DFT results

Compound & Space group & Method & Atomic volume [Å³/atom] \\
\hline
PbCu2SiS4 & P3121 & DFT-r2SCAN & 20 \\
Cs2PdPt2Se4 & Fmmm & r²SCAN+rVV10 & 28 \\
cubic Ti$_{2}$TcCo & Fm$\bar{3}$m & DFT-r2SCAN & 14 \\
B2 HfIr & Pm$\bar{3}$m & DFT-PBE & 18 \\
cubic Li$_{3}$AgTe$_{2}$ & Ia$\bar{3}$ & DFT-r2SCAN & 23 \\
tetragonal VCo & P4/mmm & DFT-PBE & 12 \\
hexagonal CdZrMo$_{2}$S$_{6}$ & P6$_{3}$/m & DFT-r2SCAN & 20 \\
cubic Rb$_{2}$SeF$_{6}$ & Fm$\bar{3}$m & r²SCAN+rVV10 & 17 \\
ThRuP & I41md & DFT-r2SCAN & 20 \\
orthorhombic Ca$_{3}$Pd & Pnma & DFT-r2SCAN & 31 \\
monoclinic SnB$_{2}$O$_{5}$ & C2 & DFT-r2SCAN & 16 \\
wurtzite AlP & P63mc & r²SCAN+rVV10 & 20 \\